DFT results

[r2SCAN+rVV10+SOC] Ni-Pt-Cu compound NiPtCu8 in P4/m (remark: doubtful): density of states within about 0.2 eV of the Fermi energy = 0.435 states/eV per atom
[SevenNet-l3i5 (machine-learned potential)] aluminum tungsten carbide (AlW2C2) in Immm (remark: doubtful: it relaxed to a cell whose proportions differ from the given one's by over 8%): enthalpy of formation = 0.1 eV per atom
[optB88-vdW] Ti-Zr-Al compound TiZr2Al in I4/mmm, on the lattice of ScZr2Al: density of states within about 0.2 eV of the Fermi energy = 1.077 states/eV per atom, average Fermi velocity = 2.738 10⁵ m/s
[HSE12] Sr-Pd-Cu compound Sr2PdCu in R3m (remark: without LO-TO splitting): highest optical phonon frequency at Γ = 184 1/cm